First-principles data

PBEsol gives the Pt impurity on the (100) surface of Cu [#225] (unreconstructed, with the step along [011], on the vicinal (9 -1 1) surface with terraces 11.4 Å wide, one Pt per 7.6 Å of step, with Pt in place of a top-layer Cu atom at the step's foot) a height h above the ideal (unrelaxed) step edge of -1.66 Å, a lateral distance from the unrelaxed step edge (positive towards the lower terrace) of 1.34 Å and a shortest platinum-copper distance of 2.52 Å.

RPBE on rescaled rev-vdW-DF2 geometries predicts that S diffusing outward at the hexagonal MoSi2(10-11) surface with Si termination (1.4 S atoms/nm², from its most stable site up to 2.15 Å deep to that on the surface) (remark: not checked against measurements; a host atom moved far off its site; metastable, as a structure with a displaced host atom lies over 1 eV lower; a lower minimum on the inner side makes the barrier from there higher; the saddle leads to a state with a displaced host atom) has an overall barrier height excluding zero-point energy of 0.04 eV.

PBEsol on r2SCAN geometries predicts that Si_W in W2N [#141] (remark: not checked against measurements; the host's order may not be its lowest) has a solution energy of Si relative to bulk Si and bulk W of 0.12 eV.

r2SCAN+rVV10 gives WSSe bilayer on the AbA BcB-to-AbA CaC sliding path, upper layer S-W-Se and lower layer Se-W-S (bottom to top) (at -4% biaxial strain, sites lettered from the bottom, anions in capitals) (remark: not checked against measurements) a shear domain-wall energy per unit length in the FK model of 1.046 eV/nm, a Frenkel-Kontorova tensile soliton energy of 1.647 eV/nm and a tensile domain wall thickness in the FK model of 7.99 nm.